Calculated properties

The recoil ejection of HfCl(OH2) from the surface of amorphous HfO2 with 6.7 OH per nm², then modified (added HCl: 3.3 per nm²) (kick along the outward normal to the group fragment of 1 Hf, 1 Cl, 1 O and 2 H as a whole, which has 5 Hf-O bonds to the surface and whose Hf lies 2.37 Å below the highest atom, 1.19 nm² cell at 0 K, one trajectory after a recoil of 11.6 eV) was studied in r²SCAN molecular dynamics (remark: may be off, as the trajectory didn't conserve energy well; a learned potential made the glass), where its polar emission angle of HfCl(OH)3 on clearing the surface equals 27 deg, its in-plane COM kinetic energy of the outgoing HfCl(OH)3 as it escapes the surface equals 0.15 eV, its rovibrational kinetic energy of HfCl(OH)3 as it clears the surface equals 0.26 eV, its E_kin of the slab at the instant the ejected HfCl(OH)3 clears the surface equals 3.07 eV and its largest substrate-atom displacement u_max at the instant the emitted HfCl(OH)3 gets clear equals 3.76 Å.

Within r²SCAN molecular dynamics, the recoil ejection of ZrCl3 from the surface of m-ZrO2(-111) (bare, then O exchanged for 2 Cl, 5.3/nm²) (2.031 eV center-of-mass recoil of ZrCl3 along the outward normal, with its Zr atom 1.59 Å below the highest atom and 3 Zr-Cl bonds to the substrate, cell area 1.33 nm², T = 0 K, one trajectory) (remark: may be off, as the trajectory didn't conserve energy well) is found to have a polar emission angle of ZrCl4 on clearing the surface of 32 deg, an in-plane COM kinetic energy of the outgoing ZrCl4 as it escapes the surface of 0.06 eV, a rovibrational kinetic energy of ZrCl4 as it clears the surface of 0.26 eV, an E_kin of the slab at the instant the ejected ZrCl4 clears the surface of 0.22 eV and a largest substrate-atom displacement u_max at the instant the emitted ZrCl4 gets clear of 1.04 Å.